Simulation summary

According to r2SCAN meta-GGA, Ca2CdZnSe4 (space group Pmm2) has a density of 3.934 g/cm³ and a mean distance to the nearest neighbour of 2.618 Å.
At the HSE06 hybrid DFT level, BaLi4Bi2 (space group R-3m) shows a density of 5.345 g/cm³, a mean distance to the nearest neighbour of 2.957 Å, a lattice constant a of 4.849 Å, a lattice constant c of 26.68 Å and a mean distance from the Bi site to its 7 nearest neighbours of 2.945 Å.